compound  case  method  remark  result
Cd adatom on free-standing 1L 1H-TaS<sub>2</sub> with one top-face S atom exchanged for O  -  RPBE on rev-vdW-DF2 geometries  the same calculation in r2SCAN+rVV10 missed its lab check  binding strength at the deepest site, measured from the isolated atom (positive if bound) 0.02 eV; energy at the penetration transition state, referenced to the free atom 3.88 eV; lowest-energy-site energy with respect to an adatom on the pristine monolayer -0.01 eV; energy at the top of the pass-through path measured from the adatom state on the pristine monolayer 3.89 eV
hydroxyl-terminated monoclinic HfO<sub>2</sub>(-111) with 2.3 terminal and 2.3 bridged OH per nm²  band of the symmetric Hf-O stretch of O bonded to two Hf and Mo (mixed with the antisymmetric Mo-F stretch of F bonded to Hf and Mo; Hf-O stretch of OH bonded to two Hf; one mode per cell) at the reacting site before the step O-MoF5* + H2O → O-MoF4(OH)* + HF (earlier: MoF6 binds at O-H and loses F as HF), 1.3 nm² per periodic cell  PBEsol  not checked against measurements; other bonds also changed, which the equation doesn't show; less sure, as it couples to atoms that were held; rough, from few k-points  IR intensity per cell summed over both in-plane directions 58 km/mol